- PtGe(001) [Pnma]/WO$_3$(001) [P4/nmm] junction: r2SCAN+rVV10 (remark: this method failed a lab check: work of separation) work per unit area to separate the interface into two free surfaces 0.702 J m-2